DFT-PBE gives the Si5C(100) surface in Imm2, orthorhombic (t_film = 7.1 Å) (remark: doubtful) an electronic DOS in a window of about ±0.2 eV centered on the Fermi energy of 0.138 states/eV per atom.
DFT-PBE gives the B2 CoFe(110) surface (t_film = 6.0 Å) an electronic DOS in a window of about ±0.2 eV centered on the Fermi energy of 0.775 states/eV per atom, a spin polarization near the Fermi level of -53.94 % and a largest atomic spin magnetic moment of 2.882 μB.